Computed values

PBE+D3(BJ) run on F4Te (space group P2_12_12_1, no. 19), +4.5% [001]/[010] shear strain finished: mean electron mass = 1.29 electron masses
DFT (LDA) run on wurtzite CdS finished: mean electron mass = 0.11 electron masses [measured: electron mass = 0.21 m_e (hexagonal)]
PBE+D3 run on H4InRb (space group I-4m2, no. 119) finished: mean electron mass = 0.41 electron masses
PBEsol+D3 run on OS3Zn4 (space group Cm, no. 8), under biaxial strain of +2.4% in the (010) plane, other dimensions fixed finished: mean electron mass = 0.16 electron masses
DFT (LDA) run on Mg2O4Si (space group P-3m1, no. 164), +1% axial strain in the [0001] direction finished: mean electron mass = 0.42 electron masses
DFT-PBE run on HfO8SiTi2 (space group Pmmm, no. 47) finished: mean electron mass = 0.88 electron masses
vdW-DF-cx run on Zn3SeTe2 (space group Cmc21) finished: mean electron mass = 0.08 electron masses
DFT-PBEsol run on cubic Br3CsPb, -2.4% axial strain in the [110] direction finished: mean electron mass = 0.19 electron masses
DFT-PBE run on BiGaIn2O6 (space group R3, no. 146) finished: mean electron mass = 1.07 electron masses
DFT-PBE run on PbHgSSe (space group P3m1) (remark: doubtful: the gap is so narrow that the bands may be inverted) finished: mean electron mass = 0.08 electron masses
DFT-PBEsol run on Cl2CuNa (space group R-3m, no. 166) finished: mean electron mass = 0.33 electron masses
DFT-PBEsol run on InGaSSe, sheet, -1% biaxial strain in its plane finished: mean electron mass = 0.20 electron masses